Computed values

Compound & Space group & System & Method & Remark & Result \\
\hline
PtH(CH$_{3}$)(cod)(g) + AlH$_{3}$(g) → PtH$_{2}$(cod)(g) + AlH$_{2}$(CH$_{3}$)(g) & - & cod: 1,5-cyclooctadiene & transition-state theory with Eckart tunneling on PBE0-D3(BJ)//ωB97X-D3(BJ) & not checked against measurements; in ωB97M-V at 300 °C it's limited by collisions, so only an upper bound; one step's saddle wasn't found in DFT; overstated, as the saddle lies below the reactants & log10 of the rate constant in cm³ molecule⁻¹ s⁻¹ (100 °C, high-pressure limit) -9.4; log10 of the rate constant in cm³ molecule⁻¹ s⁻¹ (200 °C, high-pressure limit) -9.3; log10 of the rate constant in cm³ molecule⁻¹ s⁻¹ (300 °C, high-pressure limit) -9.3; log10 of the rate constant in cm³ molecule⁻¹ s⁻¹ (400 °C, high-pressure limit) -9.6 \\
gas-phase conversion of TiCl$_{4}$ to Ti(CH$_{3}$S)Cl$_{3}$ via protonolysis by CH$_{3}$SH with release of HCl & - & - & CCSD(T)//ωB97X-D3(BJ) & the same calculation in ωB97M-V missed its lab check on activation energies; its basis overbinds saddles with such heavy atoms, so the barrier is probably too low & activation enthalpy at 298 K (from separated reactants, singlet path) 77.9 kJ/mol \\
amorphous In-Ga oxide (In:Ga = 2:1) & - & O atom (bonded to 4 In; 3.26 Å from the defect) at interstitial H (charge -1; as H on metal; nearest metals In at 1.8 Å, In at 1.9 Å, In at 2.9 Å, In at 3.0 Å and Ga at 3.7 Å) & r²SCAN & not checked against measurements; a learned potential made the glass; usually not the lowest form at this charge; without the cell's charged background, about 0.2 eV higher per unit of positive charge; with the core hole its sign may differ & initial-state O 1s binding-energy shift (relative to its element's mean in the defect-free film) -0.03 eV; initial-state O 1s binding-energy shift (relative to the same atom without the defect) -0.15 eV \\
MgO & Fm-3m & Tc on Mg's site, net spin 1 μB at charge 0 and 0 μB at charge -1 & DD-r2SCAN & - & mass-weighted displacement ΔQ between the charge states (0/-1) 1.15 amu^½ Å; largest displacement of an atom between the charge states (0/-1) 0.09 Å \\